DFT (PBEsol) run on S4TaW, two-dimensional structure, -1.5% uniaxial strain in its plane, at right angles to a shortest lattice vector finished: workfunction = 5.85 eV
RPBE run on NbS4Sn, two-dimensional structure, -0.75% uniaxial strain in its plane, at right angles to a shortest lattice vector finished: workfunction = 5.56 eV
DFT (r2SCAN) run on SeTaTe, two-dimensional structure, on the lattice of MoTeSe finished: workfunction = 4.96 eV
DFT (LDA) run on MoSe3TaTe, two-dimensional structure (remark: doubtful) finished: workfunction = 5.64 eV